First-principles data

1. LaNiAl3 (I4mm, No. 107): r2SCAN C_abs/V of a small sphere in water (400–700 nm) 15 μm²/μm³, C_abs/V of a small sphere in water (700–1350 nm) 6.3 μm²/μm³
2. Ac2AuO2 (I4/mmm): r2SCAN C_abs/V of a small sphere in water (400–700 nm) 3.7 μm²/μm³, C_abs/V of a small sphere in water (700–1350 nm) 24 μm²/μm³
3. YSc2SiC (P4/mmm, No. 123): r2SCAN C_abs/V of a small sphere in water (400–700 nm) 12 μm²/μm³, C_abs/V of a small sphere in water (700–1350 nm) 4.7 μm²/μm³
4. Pt9ZnSn2 (P4/mmm): r2SCAN C_abs/V of a small sphere in water (400–700 nm) 10 μm²/μm³, C_abs/V of a small sphere in water (700–1350 nm) 2.4 μm²/μm³